Simulation summary

crystal; symmetry; case; method; remark; result
gaseous MoO2H2; -; name: dihydridodioxomolybdenum; binary-encounter-Bethe (BEB) theory on G0W0 levels//ωB97X-D3(BJ); not checked against measurements; "electron-impact ionisation rate coefficient for Maxwellian electrons at kT = 2 eV 9.1e-17 m³/s; electron-impact ionisation rate coefficient for Maxwellian electrons at kT = 3 eV 1e-15 m³/s; electron-impact ionisation rate coefficient for Maxwellian electrons at kT = 5 eV 8.4e-15 m³/s; electron-impact ionisation rate coefficient for Maxwellian electrons at kT = 10 eV 5e-14 m³/s"
O2 adsorbed on Ru(10-15) precovered with 1.2 chd per nm²; -; 1.69 nm² cell, chd: 1,3-cyclohexadiene; rev-vdW-DF2; "this method missed its lab check on clean surfaces; an adsorbed state may be short-lived; it may split as it lands"; binding energy to the surface (negative if bound) -2.73 eV
4H-SiC(000-1), with one H on each top C atom, after adsorbing 2.0 HCl per nm²; -; 0.98 nm² cell; r²SCAN+rVV10; "a rebuilt layer, which a real surface needn't reach; on the hexagonally stacked one of this polytype's two terraces"; "pre-modification mean Bader charge of surface Si that becomes bonded to 1 added Cl 2.91 e; mean Bader charge of surface Si bonded to 1 added Cl, after modification 2.89 e; initial mean bond distance to back-bonded C neighbors, intact bonds, for surface Si that takes up 1 added Cl 1.873 Å; mean Si–C back-bond length after modification, intact back bonds of surface Si bonded to 1 added Cl 1.887 Å"
bare (110)-oriented NiAl surface; -; ordered monolayer of the phosphonic acid C4H11O3P (R-PO(OH)2 → RPO3* + H2, R = butyl), 3.46 molecules per nm², 2 per cell; rev-vdW-DF2; "this kind of calculation missed its lab check; such changes were mostly too negative; the molecules pull a cation off the surface, and may etch it"; Φ_coated − Φ_uncoated -1.74 eV
free-standing (001) slab of monoclinic (P21/c) HfO2 with 6 cation layers; -; 2×1 cell, bare, doped with 1 Ba for Hf and 1 O vacancy per 53 Å² cell, dopants in the outermost cation layer; r²SCAN+rVV10; "not checked against measurements; includes a lasting rearrangement of the host; the k-mesh can miss a band edge"; "ionisation energy I for the face near the dopant sites 5.55 eV; ionisation potential of the surface furthest from the dopants 7.40 eV; electron affinity (EA) at the face closest to the dopants 2.02 eV; electron affinity χ on the far side of the film 3.86 eV; theoretical bandgap (counting any surface states) 3.53 eV"
Al(Me-amd)(CH3)(ads) → Al(CH3)(ads) + Me-amd(ads) on RuAl(110) (Al/Ru-terminated); -; Me-amd: N,N'-dimethylacetamidinate; harmonic transition-state theory on rev-vdW-DF2; this method missed its lab check on barriers; "decadic logarithm of the forward rate coefficient in s⁻¹ at 200 °C 8.0; decadic logarithm of the forward rate coefficient in s⁻¹ at 300 °C 8.4; decadic logarithm of the forward rate coefficient in s⁻¹ at 400 °C 8.7; log10 of the site-normalized backward rate constant in s⁻¹ at unit coverages, 300 °C 7.9"
diamond (carbon); -; Zr_{C}, net spin 1 μB at charge +1 and 0 μB at charge 0; r²SCAN; such values missed their lab check; FWHM at 0 K of the luminescence from electron capture by a centre of charge +1 0.25 eV
an extra Sc atom in fluorosilicate glass (SiOF) with 7% F; -; charge +1, mean over cells' lowest sites; r²SCAN; the glass is a bond-switching model; "net Bader charge of Sc 2.01 e; total spin moment of the cell 0.0 μB"
SiH4 adsorbed on Si-terminated NbSi2(10-12) precovered with 6.5 Br per nm²; -; 1.53 nm² cell; RPBE//rev-vdW-DF2; "the same calculation in rev-vdW-DF2 missed its lab check on clean surfaces; the surface itself rearranges; an adsorbed state may be short-lived; it binds differently on the clean surface"; adsorption energy relative to that on the clean surface (positive = destabilized) 0.35 eV
rearranged a-Si3N4 + F + NH system; -; one impact of a neutral 25 eV H atom, incident along the normal, aimed at a point 0.1 Å from the highest Si atom, on a line that passes 0.69 Å from F 0.6 Å above the top and 0.10 Å from Si 0.8 Å below the top, slab at 0 K, depths below the host's highest atom, negative above it; r²SCAN molecular dynamics; "one trajectory, not a mean; a learned potential made the glass"; "Ek(slab) after 6.1 fs 0.78 eV; Ek(slab) after 7.1 fs 1.11 eV; Ek(slab) after 9.1 fs 1.05 eV; Ek(slab) after 11.8 fs 1.40 eV; Ek(slab) after 14.9 fs 2.34 eV; Ek(slab) after 16.9 fs 1.88 eV"
gaseous RhH3; -; name: rhodium trihydride; binary-encounter-Bethe (BEB) theory on G0W0 levels//ωB97X-D3(BJ); not checked against measurements; "peak value of the total electron ionisation cross-section Q_ion 8.48 Å²; energy of the electron-impact ionisation cross-section maximum 70 eV"
(Ga, Gd) co-doped layered hexagonal AlN with 4.17% Ga and 4.17% Gd on the cation sites, layers held flat; -; stress-free, one quasi-random Al44Ga2Gd2N48 cell; r²SCAN; not checked against measurements; total energy relative to the wurtzite structure 255.7 meV per formula unit
Al-substituted ZnTe (F-43m, 1.56% Al occupancy on the Zn site, 2.8×10²⁰ cm⁻³); -; periodic array of neutral dopants, at the undoped r2SCAN+rVV10 lattice, no spin-orbit coupling; r²SCAN; not checked against measurements; "change in VBM energy due to doping, with the host atom cores as reference -0.024 eV; unfolded spectral weight of the valence band maximum 98 %; atom-projected weight of Al at the valence band edge EV 0.1 %; host-core-aligned shift of the conduction band minimum (CBM) with doping -0.042 eV; spectral weight retained by the conduction band edge 96 %; CBM weight on Al 2.4 %"
Ga3AlP4; No. 215; H_{P}, an ordered alloy; DD-RSH-CAM; a charge may not be stable; "(-/0) defect level above the top of the valence band 1.86 eV; (-/0) defect level below the bottom of the conduction band 0.51 eV; (2-/-) defect level above the top of the valence band 1.91 eV; (2-/-) defect level below the bottom of the conduction band 0.46 eV"
clean m-HfO2(001); -; etch step ClF3(g) → ClF (near the surface, with no covalent bond to it) + F (on 1 Hf and 1 O) + F (on 2 Hf) (ClF3 breaking its Cl-F bond), 1.06 nm² cell; HSE06-D3(BJ)//r²SCAN+rVV10; "not checked against measurements; the surface is metastable, as it has a lower form"; reaction energy ΔE for the same dissociation step (most stable product found relative to the isolated reactants, possibly bonded differently than in the equation) -2.59 eV
NbN (niobium nitride); No. 187; vacancy-assisted Rh migration, on N's site, paired with a vacancy of N; RPBE on r²SCAN geometries; "the same calculation in r2SCAN missed its lab check; an upper bound"; extrinsic diffusion activation energy (fixed vacancy concentration) 2.24 eV